Calculated properties

We ran rev-vdW-DF2//r²SCAN+rVV10 on the etch step (*Si)2(*SiH)SiH + HCl(g) → (*Si)(*SiH)SiHCl + *SiH (HCl breaking the Si-Si back bond; doped with As; As in place of a subsurface Si, two bonds from the site) on H/Si(100)-(2×1) with H-Si-Si-H dimers (1.18 nm² supercell) (remark: not checked against measurements; a state is metallic, and so sensitive to the k-mesh) and found that its adsorption energy before reaction (negative if bound) is -0.18 eV and its reaction energy (from the separated reactants to the product, at the best site found) is -0.16 eV.